DFT results

According to rev-vdW-DF2//r2SCAN+rVV10, the reaction Sn (adatom) + Si (top layer) → Sn (top layer) + Si (adatom) (an adatom's exchange into the top layer) on clean Si(001)-2×1 at an in-plane strain of −1.5% (2.29 nm² cell) (remark: not checked against measurements; a bare dimer is flat rather than buckled in some state; a spin crossing wasn't calculated; its electronic state is in doubt) has a barrier height with respect to an intermediate of 1.07 eV, a barrier for the reverse reaction of 0.98 eV and a max(E_j − E_i) over all states i and later states j of the reaction path of 1.23 eV.
At the ωB97X-D3(BJ) level, gaseous GeH3(SMe)⁻ (doublet, anion of: (methanethiolato)germane) (remark: the ion is at best metastable) shows a zero-point vibrational energy (ZPVE) of 1.588 eV.
At the a collision-limit estimate on r2SCAN-D4//PBE0-D3(BJ) level, the gas-phase reaction Hf(MeCp)Et3 → Hf(MeCp)Et2 + Et (remark: not checked against measurements) shows a log10 of an upper bound on the high-pressure rate constant in s⁻¹ at 200 °C of -10.7, a log10 of an upper bound on the high-pressure rate constant in s⁻¹ at 300 °C of -5.4 and a log10 of an upper bound on the high-pressure rate constant in s⁻¹ at 400 °C of -1.6.
According to HSE06, the N_O defect in a-In-Ga-Zn-O with a cation ratio of In:Ga:Zn = 1:3:2 (at an O site originally bonded to Ga at 1.82 Å, Zn at 1.99 Å, Zn at 2.00 Å, Zn at 2.02 Å, Fermi level at the conduction band minimum, against ½N2 and ½O2) (remark: a learned potential made the glass; not checked against measurements, and a related check on crystals missed; a single hole may be bound too weakly; one site in one model) has an E_f (q = 0) of 5.01 eV.
According to r2SCAN on HSE06 geometries, the gallium-vacancy pair (GaZn–VZn) in indium gallium zinc oxide (InGaZnO₄) [P2/m] (Ga and Zn ordered in rows, charge 0, spin 1/2, about Cs symmetry) (remark: this charge is never the stable one) has a N↑ − N↓ summed over all Ga atoms of -0.01 electrons, a N↑ − N↓ summed over all In atoms of -0.02 electrons, a N↑ − N↓ summed over all O atoms of 1.01 electrons and a N↑ − N↓ summed over all Zn atoms of 0.01 electrons.
According to HSE06 (partly with r2SCAN force constants) + T-matrix and Boltzmann transport, potassium incorporated on the aluminum sublattice (KAl) in α-Al₂O₃ [R3̄c] (charge -2, K relaxed off the site, no free-carrier scattering, 1e20 defects/cm³, averaged over directions) (remark: the same calculation in r2SCAN missed its lab check on dopants that give free carriers; the defect's scattering is probably a little low) has a lattice thermal conductivity at room temperature with a boundary scattering length of 20 nm of 10.2 W/(m K), a lattice thermal conductivity at room temperature with a boundary scattering length of 100 nm of 15.9 W/(m K) and a lattice thermal conductivity at room temperature with a boundary scattering length of 1000 nm of 23.3 W/(m K).
According to rev-vdW-DF2, (CH₃)₂NNH₂/Mo(110) (remark: this method missed its lab check on binding energies) has a Gibbs adsorption energy within the harmonic approximation at 200 °C and 10 Pa of -0.39 eV, a Gibbs adsorption energy within the harmonic approximation at 300 °C and 10 Pa of -0.12 eV and a Gibbs adsorption energy within the harmonic approximation at 400 °C and 10 Pa of 0.16 eV.
According to r2SCAN, an O atom (bonded to 1 In and 2 Ga; to 2 Ga without the defect; 2.56 Å from the defect) at interstitial H (charge -1; as H on metal; nearest metals In at 1.7 Å, Zn at 2.8 Å, In at 3.1 Å, Ga at 3.2 Å and Ga at 3.2 Å) in amorphous In-Ga-Zn-O (In:Ga:Zn = 3:2:1) (remark: not checked against measurements; a learned potential made the glass; usually not the lowest form at this charge; without the cell's charged background, about 0.2 eV higher per unit of positive charge; with the core hole its sign may differ) has an initial-state O 1s core-level shift (CLS) from the mean O binding energy in the defect-free film of -0.34 eV and an initial-state O 1s core-level shift (CLS) from the same atom's binding energy in the pristine structure of -0.33 eV.